Simulation summary

tetragonal ordered Ga$_{0.6}$Al$_{0.4}$As in I$\bar{4}$m2; PBEsol; formation energy: -0.4 eV per atom
WReS4 in P-1, sheet, 1 layer; TM (remark: doubtful: it includes the strain energy of another functional's geometry); formation energy: -0.6 eV per atom
monoclinic Pb$_3$CdSSe$_3$ in Cm; HSE06; formation energy: -0.6 eV per atom
MgScRhPt in P-42m; r2SCAN; formation energy: -1.0 eV per atom
orthorhombic tin monosulfide in Cmc2$_1$, isolated sheet, layer count 1; rVV10; formation energy: -0.5 eV per atom
In2TeMoO8 in Cmmm; HSE06 (remark: doubtful: it includes the strain energy of another functional's geometry); formation energy: -1.5 eV per atom
triclinic ordered Mo$_{0.5}$W$_{2.5}$FeS$_4$ in P1; r2SCAN; formation energy: -0.5 eV per atom
pyrochlore indium disilicate; SevenNet-0 (machine-learned potential); formation energy: -2.2 eV per atom
Y4Zr4BiSb3 in Amm2; PET-OMat-S (machine-learned potential); formation energy: -0.8 eV per atom
rhombohedral Mg$_2$Au$_4$CuSn in R$\bar{3}$m; r2SCAN+SOC (remark: doubtful: it includes the strain energy of another functional's geometry); formation energy: -0.3 eV per atom
monoclinic Ga$_2$SSe$_2$ in Cm; rSCAN (remark: doubtful: it includes the strain energy of another functional's geometry); formation energy: -0.7 eV per atom
V6Ga2CN in C2/m; LDA (remark: doubtful: it includes the strain energy of another functional's geometry); formation energy: -0.7 eV per atom
TaVCrC2 in R3m; HSE06 (remark: doubtful: it includes the strain energy of another functional's geometry); formation energy: -0.2 eV per atom
RhCo2NiAl4 in R-3m; PBEsol; formation energy: -0.7 eV per atom
CuHg2GaTe3S in Cm; PBEsol; formation energy: -0.2 eV per atom
RhCo in P-3m1; HSE06 (remark: doubtful: it includes the strain energy of another functional's geometry); formation energy: -0.1 eV per atom
Sc2LiAlGa in Pmc21; r2SCAN; formation energy: -0.4 eV per atom
tetragonal Fe$_8$GaSn$_5$Ge$_2$ in I4/mmm; PBEsol; formation energy: 0.1 eV per atom
orthorhombic Fe$_6$Co$_2$Pt in Immm; r2SCAN; formation energy: -0.2 eV per atom
orthorhombic BaZn$_2$Al$_4$Ga in Immm; r2SCAN; formation energy: -0.2 eV per atom
orthorhombic barium peroxide in Cmce; PBEsol+D3 (remark: doubtful: it includes the strain energy of another functional's geometry); formation energy: -1.9 eV per atom [measured: BaO2 (I4/mmm): formation enthalpy = -2.203 eV/atom (291 K)]
monoclinic LaBiO$_4$ in C2/c; PBEsol; formation energy: -2.1 eV per atom
orthorhombic Ti$_2$CoGe in Pmc2$_1$; MS-B86bl (remark: doubtful: it includes the strain energy of another functional's geometry); formation energy: -0.5 eV per atom
tetragonal YAlO$_2$S in P4mm; BLYP (remark: doubtful: it includes the strain energy of another functional's geometry); formation energy: -3.0 eV per atom
cubic ScAgZn$_2$ in Fm$\bar{3}$m; r2SCAN+SOC (remark: doubtful: it includes the strain energy of another functional's geometry); formation energy: -0.3 eV per atom
cubic ytterbium dodecaboride in Fm$\bar{3}$m; LDA (remark: doubtful: it includes the strain energy of another functional's geometry); formation energy: -0.2 eV per atom
orthorhombic potassium permanganate in Pnma; HSE06; formation energy: -1.1 eV per atom [measured: formation enthalpy = -837.2 kJ/mol (298.15 K)]
tetragonal ordered Hf$_{0.25}$Zr$_{0.75}$InN$_2$ in I4mm; PET-MAD-S 1.6 (machine-learned potential); formation energy: -0.9 eV per atom
tetragonal WPtNi in I4mm; vdW-DF-cx (remark: doubtful: it includes the strain energy of another functional's geometry); formation energy: -0.2 eV per atom
monoclinic Hf$_3$Ta$_3$W$_2$C$_8$ in P2/m; MACE-MPA-0 (machine-learned potential); formation energy: -0.6 eV per atom
trigonal CoAu$_2$AgIn in P3m1; r2SCAN+rVV10 (remark: doubtful: it includes the strain energy of another functional's geometry); formation energy: 0.1 eV per atom
monoclinic InAl$_2$Se$_3$ in C2/m; PET-OMAD-S+D3(BJ) (machine-learned potential); formation energy: -0.5 eV per atom